Simulation summary

Formula; Case; Method; Mean Bader charge of the Mo bonded to it (before the kick) [e]; Mean Bader charge of the S bonded to it (before the kick) [e]
initially bare Mo(110), then modified (added S: 4.8 per nm²); recoil ejection of MoS from the surface, kick along the outward normal to the group MoS as a whole with ligands that it shared with its neighbours, which has 10 Mo-Mo, 1 Mo-S and 2 S-Mo bonds to the surface and whose Mo lies 1.74 Å below the highest atom, 0.84 nm² cell at 0 K; r2SCAN; 0.14; -0.81